When Pmmn Cu3Al(100) on P-3m1 MgBr2(0001) is calculated with r2SCAN+rVV10 (remark: this method failed a lab check: work of separation), the work of separation is 0.241 J/m².